Formula & Case & Method & Remark & Result \\
\hline
non-crystalline Al2O3 with 7.2 surface OH groups per square nanometer & reaction C2H5S2* + H* → ethanedithiol at a full inhibitor layer of 1,2-ethanedithiol (bound by ethanedithiol + OH* → C2H5S2* + H2O; 2.7 per nm²), in-plane cell area 1.11 nm² & transition-state theory on r2SCAN+rVV10 & this method missed its lab check on layers' densities and losses; one patch of a glass that a learned potential made; the reference surface relaxed to a lower form; the slab has a lower form & Arrhenius activation energy of the forward reaction (250 °C) 0.21 eV; log10 of the prefactor of the forward reaction in s⁻¹ (250 °C) 13.2; log10 of the rate constant of the forward reaction in s⁻¹ (250 °C) 11.2; log10 of the reverse rate constant in s⁻¹ (250 °C) 10.2; Arrhenius activation energy of desorption of the gaseous product (250 °C) 0.99 eV; log10 of the prefactor of desorption of the gaseous product in s⁻¹ (250 °C) 17.5 \\
non-crystalline HfO2 with 6.7 surface OH groups per square nanometer & reaction C5H7O2* + H* → Hacac at a full inhibitor layer of acetylacetone (enol) (bound by Hacac + OH* → C5H7O2* + H2O; 3.3 per nm²), in-plane cell area 1.19 nm² & transition-state theory on HSE06-D3(BJ)//r2SCAN+rVV10 & r2SCAN+rVV10 missed its lab check on layers' densities and losses; one patch of a glass that a learned potential made & Arrhenius activation energy of the forward reaction (250 °C) 1.53 eV; log10 of the rate constant of the forward reaction in s⁻¹ (250 °C) -1.2; log10 of the reverse rate constant in s⁻¹ (250 °C) 8.1; Arrhenius activation energy of desorption of the gaseous product (250 °C) 1.45 eV; log10 of the rate constant of desorption of the gaseous product in s⁻¹ (250 °C) 4.4 \\
non-crystalline SiO2 with 4.1 surface OH groups per square nanometer & reaction C8H11O2Si* + H* → C6H6 + C2H6O2Si* at a full inhibitor layer of trimethoxy(phenyl)silane (bound by SiPh(OMe)3 + H* → SiC8H11O2* + CH4O; 2.1 per nm²), in-plane cell area 1.45 nm² & transition-state theory on optB88-vdW//r2SCAN+rVV10 & r2SCAN+rVV10 missed its lab check on layers' densities and losses; one patch of a glass that a learned potential made; the slab has a lower form & Arrhenius activation energy of the forward reaction (250 °C) 1.66 eV; log10 of the rate constant of the forward reaction in s⁻¹ (250 °C) -3.5; log10 of the reverse rate constant in s⁻¹ (250 °C) -12.9; Arrhenius activation energy of desorption of the gaseous product (250 °C) 0.50 eV; log10 of the rate constant of desorption of the gaseous product in s⁻¹ (250 °C) 10.1 \\
β-Si3N4(0001) with 6.0 OH and 6.0 NH per nm² & reaction C4H12NOSi* + H* → C4H13NOSi at a full inhibitor layer of bis(dimethylamino)dimethylsilane (bound by SiMe2(NMe2)2 + H* → SiC4H12N* + C2H7N; 2.0 per nm²), 1.50 nm² cell & transition-state theory on HSE06-D3(BJ)//r2SCAN+rVV10 & r2SCAN+rVV10 missed its lab check on layers' densities and losses; the products lie above the transition state; the slab has a lower form & Arrhenius activation energy of the forward reaction (250 °C) 2.67 eV; log10 of the rate constant of the forward reaction in s⁻¹ (250 °C) -14.5 \\